{"formula": "tetragonal Co4 Mn2 Y3", "sg": "I41/amd", "xc": "DFT (r2SCAN)", "formation energy per atom [eV per atom]": -0.09}
{"formula": "cubic Ga6 O12 S1 Zn4", "sg": "I-43m", "case": "point defect Al_Zn", "xc": "a hydrogen-like model (on r2SCAN's band mass)", "remark": "a hydrogen-like estimate", "HSE06 depth of the Al donor level below the CBM [eV]": 0.07, "HSE06 depth of the defect's deepest level from the nearer band edge [eV]": 0.07}
{"formula": "wurtzite BeSe", "sg": "P63mc", "xc": "hybrid DFT (HSE06)", "calculated energy band gap [eV]": 4.11, "measured": "BeSe (F-43m): band gap = 4.2 eV"}
{"formula": "LaAg5In", "sg": "Pnma", "case": "interstitial H", "xc": "DFT (r2SCAN)", "binding energy of a single interstitial H atom [eV]": -0.18, "relaxation volume of one H interstitial [Å^3]": 3.0, "change in total magnetic moment of the cell on adding one H atom [Bohr magnetons]": 0.00}
{"formula": "NaCl-type InAs (311) surface", "xc": "DFT (r2SCAN)", "E_surf [J/m^2]": 0.47, "measured": "InAs (F-43m): surface energy = 0.43 J/m² (single crystal, (110) face, indentation)"}
{"formula": "cubic Hf3 Ni3 Sb4", "sg": "I-43d", "case": "elements: metals", "xc": "DFT (r2SCAN)", "lowest antisite pair formation energy [eV]": 4.01}
{"formula": "Ag2BiCuAl4O12", "sg": "Immm", "xc": "DFT (r2SCAN)", "cell volume per atom [Å³ per atom]": 9.7}
{"formula": "triclinic S31 Si16", "sg": "P1", "xc": "r2SCAN+rVV10", "formation energy ΔE_cp relative to the most competing phases [meV per atom]": 45}
{"formula": "monoclinic Ga2 Ge2 O7", "sg": "C2/c", "case": "point defect H_i", "xc": "the study of a defect (r2SCAN, against HSE06's band edges, with one trapped carrier's self-interaction removed)", "E_form (mid-gap Fermi level, growth conditions favoring the defect) [eV]": -0.41}
{"formula": "orthorhombic Ag2 O5 Si2", "sg": "Ccc2", "xc": "hybrid DFT (HSE06)", "calculated minimum vertical gap between the valence and conduction bands [eV]": 3.25, "calculated electronic band gap E_g with SOC included [eV]": 2.77}
{"formula": "rhombohedral Ni4 O8 Sr1", "sg": "R-3m", "xc": "r2SCAN+U", "density ρ [g cm⁻³]": 4.50, "formation energy ΔE_cp relative to the most competing phases [meV per atom]": 38}
{"formula": "Y4GeS4", "sg": "C2/m", "xc": "DFT (r2SCAN)", "magnetic moment per atom [μB per atom]": 0.00}